Simulation summary

reaction of adsorbed cyclo[C(CH2O)CHCHCHCH] with adsorbed O to adsorbed cyclo[C(CHO)CHCHCHCH] and OH on Ir(100) / optB88-vdW//rev-vdW-DF2 (remark: not checked against measurements) / reaction energy at infinite separation of the adsorbed species: -0.03 eV
non-crystalline SiO2 with 4.1 F atoms per square nanometre, ligand transfer F* + SiHCl(CH3)2 → H* + SiFCl(CH3)2, which hands H to a top Si atom (originally bonded to 3 O and 1 F), A = 1.45 nm² per surface cell / transition-state theory on r²SCAN+rVV10 (remark: this method missed its lab check on barriers; one patch of a glass that a learned potential made; the surface is metastable, as it has a lower form) / common logarithm of the reaction frequency per free site in s⁻¹ at 150 °C, gas supplied at 1 Torr: -16.6 / common logarithm of the reaction frequency per free site in s⁻¹ at 250 °C, gas supplied at 1 Torr: -13.4 / common logarithm of the reaction frequency per free site in s⁻¹ at 350 °C, gas supplied at 1 Torr: -11.1 / log10(k/s⁻¹) from the adsorbed state at 150 °C: -10.0 / log10(k/s⁻¹) from the adsorbed state at 250 °C: -5.8 / log10(k/s⁻¹) from the adsorbed state at 350 °C: -3.0
O_As substitution at an As dangling-bond site (one As, one Ga and one In back-bond) near the Al2O3/As-terminated In0.5Ga0.5As(001) interface, within In0.5Ga0.5As at 1.3 Å from interface 2, formed by Al2O3 and the lower In0.5Ga0.5As(001) surface terminated by arsenic / HSE06 (remark: one site in one model; the defect moves or rebonds away from this site; this method missed its lab check) / energy of the 0/-1 transition level relative to the valence-band edge of In0.5Ga0.5As: 0.24 eV
reactant complex of the gas-phase protolysis AlH(CH3)2 + CH3C(O)OH → AlH(CH3C(O)O)(CH3) + CH4, calculated as a singlet / PW6B95-D3(BJ)//ωB97X-D3(BJ) (remark: not checked against measurements) / relative enthalpy ΔH at 298 K (isolated reactants taken as zero): -90.3 kJ/mol
diffusion of fluorine atoms along the Σ9 coincidence-site-lattice symmetric tilt boundary (221)[1-10] in fcc rhodium / r2SCAN (remark: this method missed its lab check) / Em(F_Rh–V_Rh) along [1-10]: 0.96 eV / Em(F_Rh–V_Rh) along [11-4]: 1.21 eV / interstitial F migration energy along [1-10]: 0.07 eV / interstitial F migration energy along [11-4]: 2.17 eV
Sc at the bcc Mo Σ3(110) twist grain boundary, one solute per 0.84 nm² of boundary area / RPBE (remark: the same calculation in r2SCAN missed its lab check) / segregation energy at the most stable site, relative to a substitutional site in bulk Mo (negative = favorable segregation): 0.12 eV
TiSi2 [No. 70], free-standing 0.87 nm thick (111) film, axes labelled so that a is shortest and c longest, 14-layer slab, both surfaces Si-terminated, cut plane 0.28 Å above the next Si layer, 4.4 F atoms/nm² in an ordered overlayer on the upper surface, T = 300 K, transport along [10-1] / r2SCAN (remark: not checked against measurements) / width-normalized ballistic conductance at ΔEF = -0.2 eV: 3.91 G₀/nm / width-normalized ballistic conductance at ΔEF = -0.1 eV: 3.91 G₀/nm / width-normalized ballistic conductance at ΔEF = +0.1 eV: 3.78 G₀/nm / width-normalized ballistic conductance at ΔEF = +0.2 eV: 3.46 G₀/nm
SiH2(NHtBu)2 adsorbed on hydroxylated wurtzite ZnO(0001), with 5.6 bridging OH per nm², coverage 0.69 × 10¹⁴ cm⁻², molecular state / r²SCAN+rVV10 (remark: the slab has an unscreened polarization field; a bond of the surface opens) / largest C-N bond length change, adsorbed minus free molecule: 0.045 Å
Zn on In's site beside a vacancy of Se in free-standing monolayer InSe / HSE06 (remark: such values missed their lab check) / (1+/0) CTL above the VBM: 0.96 eV / (1+/0) CTL below the CBM: 1.31 eV / (+1/0) charge transition level relative to the vacuum level: -5.48 eV / (0/1-) CTL above the VBM: 1.26 eV / (0/1-) CTL below the CBM: 1.00 eV / (0/-1) charge transition level relative to the vacuum level: -5.17 eV
HfSSe (S-Hf-Se from the bottom) on SnS2 bilayer with the top layer displaced halfway from the AbC AcB toward the AbC BaC stacking, stacking notation starts at the bottom, capitals mark anions, common in-plane lattice imposed on the layers / LDA (remark: not checked against measurements) / total energy relative to the AbC AcB stacking: 4.38 meV per unit cell / vertical distance between the nearest atomic planes of adjacent layers: 2.968 Å / change in electrostatic potential from the bottom vacuum to the top vacuum: -31.3 mV
amorphous In-Zn oxide (In:Zn = 1:2), Zn atom (bonded to 4 O; 2.77 Å from the defect) at interstitial H (charge -1; as a hydroxyl; nearest metals Zn at 2.5 Å, Zn at 2.6 Å, Zn at 2.7 Å, Zn at 2.8 Å and Zn at 2.9 Å) / LAK on r²SCAN geometries (remark: such values missed their lab check; a learned potential made the glass; it may ionize in a larger cell; metals trap two of the electrons, and in HSE06 such forms are almost never as stable as charge +1; includes a lasting rearrangement of the glass) / nuclear quadrupole coupling constant C_Q of ⁶⁷Zn: 15.0 MHz
the transition state of the gas-phase oxidative addition NbHCp2 + NH3 → NbH2(NH2)Cp2, singlet path / ωB97X-D3(BJ) / breaking N–H bond length: 1.41 Å / Mayer bond order of the breaking N–H bond: 0.23 / forming Nb–N bond length: 2.29 Å / Nb–N Mayer bond order (forming bond): 0.63 / forming Nb–H bond length: 1.74 Å / Nb–H Mayer bond order (forming bond): 0.60
α-Al2O3, Cl–Cl defect pair (Cl(O)–Cl(O)), charge +1, spin 1/2, about C1 symmetry, nucleus: Al with 3 O at 1.78 to 1.80 Å, part of the defect and with the most spin / PBEsol on HSE06 geometries (remark: this charge is never the stable one) / ²⁷Al CQ: 7.82 MHz / Voronoi atomic spin population ρ: 0.341 electrons
zinc-blende GaSb [No. 216], Hf dopant on a Ga site, defect charge +1, carrier-phonon scattering not included / PBEsol (partly with r²SCAN force constants) + T-matrix and Boltzmann transport (remark: the same calculation in r2SCAN missed its lab check on dopants that give free carriers; the defect's scattering is probably a little low; the host's gap nearly or wholly closes in this functional) / defect density required to reduce the lattice thermal conductivity by 10% at 300 K: 1.5e+18 cm^-3 / defect density required to reduce the lattice thermal conductivity by 50% at 300 K: 4.2e+19 cm^-3
interstitial hydrogen in an amorphous Ta2O5 stack between TiN(001) electrodes, enriched by 5.2 O per nm², in the electrode, 3.3 Å from interface 1, 8.6×10¹³ cm⁻² / LAK (remark: one site in one model; not checked against measurements) / formation energy with EF at the electrode Fermi level, relative to H2 molecules: 2.38 eV
CaF2 [No. 225], Na dopant on a Ca site, μ_tot(q = +1) = 2 μB, μ_tot(q = 0) = 1 μB / r2SCAN (remark: one charge would lose its carrier to a band; from an extrapolated curve; such values missed their lab check) / Franck–Condon relaxation energy in charge state +1 after a vertical transition from charge state 0: 1.50 eV / electron–phonon coupling strength (Huang–Rhys factor) in charge state +1, from the geometry of charge state 0: 43
cubic GaAs, Te–As defect pair (Te(As)–As(Ga)), charge 0, spin 1/2, about C3v symmetry, nucleus: As with 3 Ga at 2.44 to 2.45 Å and 1 As at 2.51 Å, 2.51 Å from the atom with the most spin, mean of 3 alike / PBEsol on HSE06 geometries (remark: the isotropic part lacks core polarization; in a test radical the isotropic part was over 25% off the all-electron value) / A_iso(⁷⁵As): 87.9 MHz / b(⁷⁵As) (anisotropic hf term, A∥ = a + 2b): 23.0 MHz
TiO2 (rutile, P4₂/mnm, clean (110) surface), reaction Ti(tfac)3* + Htfac(g) → Ti(tfac)4* + H* (on O) (tfac = trifluoroacetylacetonate) at a top Ti atom (originally bonded to 5 O), A = 1.15 nm² per surface cell / RPBE//r²SCAN+rVV10 (remark: not checked against measurements; a state may be metastable; crowded by its periodic images; sensitive to the slab's thickness) / ΔE of ligand uptake: 0.76 eV
(001) TiO2/SiO2 SL (anatase), 2/1 period, free-standing, C2/c, ideal anatase parent axes, a ≤ b, one domain at 0 K, constant strain / PBEsol (remark: the same calculation in r2SCAN+rVV10 missed its lab check) / out-of-plane εr between E = ±1 MV/cm: 13.2 / out-of-plane ΔP at E = 1 MV/cm: 1.08 μC cm⁻² / stored energy density U at 1 MV/cm along the stacking direction: 0.54 J/cm³
Si(C6H5)(OH)2-OSiH3 + H3PO4 Si-O bond-cleavage step in water, on a cluster model of a low-κ film or silane monolayer, 1 M etchant, 3 more waters treated explicitly, associative channel / r²SCAN-D4/SMD//B3LYP-D4 (remark: this method missed its lab check; the change with temperature is unreliable) / base-10 logarithm of the per-bond Eyring rate in s⁻¹ at 80 °C and an etchant concentration of 1 mol L⁻¹: 1.4 / base-10 logarithm of the per-bond Eyring rate in s⁻¹ at 160 °C and an etchant concentration of 1 mol L⁻¹: 1.7
cubic Sc2O3 [No. 206], Sc vacancy defect, Sc site in a shell of 6 O, mean radius 2.12 Å, charge states 0 and -1 with net moments of 1 μB and 0 μB respectively / HISS (remark: one charge is never the lowest (negative U)) / offset ΔQ of the potential energy curve minima for charge states 0 and -1: 2.18 amu^½ Å / ΔR_max between charge states 0 and -1: 0.12 Å
layered hexagonal (held flat) ZnO with Li on 16.7% of the cation sites and Al on 16.7% of the cation sites, stress-free, one quasi-random Zn32Li8Al8O48 cell / HSE06 on r²SCAN+rVV10 geometries (remark: not checked against measurements) / ΔE_VBM with respect to the wurtzite phase (aligned at anion sites): 0.07 eV / shift of the conduction band minimum from its wurtzite-phase value, referenced to the anions: 0.09 eV
rearranged form of amorphous HfO2 with F, then modified (added HF: 0.8 per nm²), recoil ejection of H from the surface, H bonded to 1 surface O atom and 2.64 Å lower than the highest atom, initial velocity along the outward normal, 1.19 nm² supercell, T = 0 K / HSE06 on r²SCAN geometries (remark: not checked against measurements; a learned potential made the glass) / ΔE for removal of neutral H to infinity (all atoms frozen): 5.52 eV
a-InGaO (In:Ga = 1:5), O atom (bonded to 1 In and 3 Ga; to 1 In and 2 Ga without the defect; 2.64 Å from the defect) at an O vacancy with two H 4.0 and 5.8 Å away (charge +2; as one H on metal and a hydroxyl; the missing O was bonded to 3 Ga; the metals nearest to the vacant site are Ga at 2.1 Å, Ga at 2.2 Å, Ga at 2.6 Å, Ga at 2.8 Å and Ga at 3.0 Å) / r2SCAN (remark: not checked against measurements; a learned potential made the glass; includes a lasting rearrangement of the glass; without the cell's charged background, about 0.2 eV higher per unit of positive charge; with the core hole its sign may differ) / O 1s binding energy shift without final-state effects, relative to the O average in the defect-free film: 0.03 eV / initial-state O 1s core-level shift (CLS) from the same atom's binding energy in the pristine structure: -0.13 eV